DFT results

Compound & Symmetry & Functional & Result \\
\hline
CuLa$_{3}$ & Imm2 & r²SCAN & density 6.588 g/cm³; mean distance to the nearest neighbour 3.051 Å; lattice constant a 3.681 Å; lattice constant b 11.37 Å; lattice constant c 5.784 Å; shortest distance from Cu to another atom 3.042 Å \\
BiLaS & P4/nmm & PBEsol & density 7.797 g/cm³; mean distance to the nearest neighbour 2.895 Å; lattice constant a 4.249 Å; lattice constant c 8.963 Å; mean distance from the Bi site to its 2 nearest neighbours 3.005 Å \\